DFT results

| compound | symmetry | method | result |
|---|---|---|---|
| Ca6SiN2Se | P4/mmm | HSE06 | mean atomic volume 21.7 Å^3/atom |
| TaOsSb | P4/nmm | r2SCAN | formation energy from the elements 0.17 eV/atom |
| EuTe2 | P4/nmm | r2SCAN+rVV10, quasi-harmonic to first order | mean linear thermal expansion coefficient at 300 K from r2SCAN 20.4 ×10⁻⁶ K⁻¹; Grüneisen γ (300 K, r²SCAN) 2.02; isochoric temperature derivative of pressure at 300 K from r2SCAN 2.74 MPa/K |
| La4Th | I4/mmm | PBEsol | intrinsic coherence length ξ0 17 nm; λ⟨ω²⟩ 90 meV²; superconducting gap variation over the Fermi surface 22 %; defect-free London length λL 69 nm; logarithmically averaged phonon energy ħω_log 6.8 meV |
| zinc-blende aluminium phosphide | F-43m | r2SCAN | mean atomic volume 20.6 Å^3/atom |
| Pb4SBr6 | Cm | r2SCAN+rVV10 | formation energy from the elements -0.96 eV/atom |
| Cs2PtP2 | Pmma | HSE06 | theoretical Eg^dir 1.84 eV |
| CoCuAl6Te2 | P4mm | r2SCAN+rVV10 | plasma frequency maximized over polarization directions 3.94 eV; range of the plasma energy ħω_p over all directions (highest minus lowest) 2.79 eV |
| Ti7C | P3m1 | r2SCAN | formation energy from the elements -0.24 eV/atom |
| TiPN3 | Cc | r2SCAN | mean atomic volume 12.6 Å^3/atom |
| Tl4SnS3 | P4/ncc | HSE06 | theoretical Eg^dir 0.88 eV |
| ZIS | P2_1/m | r2SCAN | formation energy from the elements -0.83 eV/atom |
| Pt2Ga3 | P-3m1 | r2SCAN | spin polarization P of the electric current (P < 0 for minority spin) 0.0 % |
| Y3In | Pm-3m | r2SCAN | hyperbolic bandwidth 0.00 eV; C* (CIE L*C*h) 14; color coordinate L* 78; a* value 3; b* 14; lowest of the three principal plasma energies 2.73 eV |
| Sr2PbO3 | C2 | r2SCAN with spin-orbit coupling | VB-edge spin splitting Δv from r2SCAN 3 meV; r2SCAN Rashba coefficient αR at the valence band maximum 0.19 eV Å; proportion of spin along one axis at the top of the valence band (r2SCAN meta-GGA) 97 %; r²SCAN-calculated overall uniaxial share of spin polarisation at the valence band edge 97 %; spin splitting at the bottom of the conduction band with the r2SCAN meta-GGA 24 meV |
| CoSCl8 | I2_12_12_1 | r2SCAN | 58.4 nm reflectivity calculated with time-dependent DFT 10.2 %; 30.4 nm reflectivity calculated with time-dependent DFT 0.34 %; TDDFT absorption depth at 58.4 nm 9.6 nm; TDDFT absorption depth at 30.4 nm 165.2 nm; ratio of the absorption depth at 30.4 nm to that at 58.4 nm 17.2 |